First-principles data

Cu (fcc) sigma-9 (221)[1-10] symmetric tilt boundary containing Mg, substitutional at the most compressed Cu site, one solute per 0.77 nm² by r2SCAN (remark: this method missed its lab check) -> segregation energy relative to a substitutional site in bulk Cu (negative = favorable segregation) 0.06 eV